Computed values

monoclinic Cs₄P₂Se₉ (C2/c, #15), (010) facet by DFT (r2SCAN) → ionization potential 4.44 eV